Calculated properties

formula & space group & method & longitudinal sound speed in the polycrystalline material [km/s] & shear sound speed (polycrystalline) [km/s] & θD from the mean sound velocity [K] \\
\hline
tetragonal Bi3Y4La4Sb & I4mm & DFT-PBEsol & 3.638 & 2.021 & 213.2 \\
triclinic ordered Al0.75Ga1.25NP & P1 & PET-MAD-S 1.6 (machine-learned potential) & 7.205 & 4.170 & 557.2 \\
cubic ordered Hf0.25Ti0.75NiSi & P-43m & DFT-PBEsol & 6.839 & 3.912 & 531.8 \\
Mn3V2PtC2 & Cm & DFT-PBEsol & 6.852 & 3.807 & 581.2 \\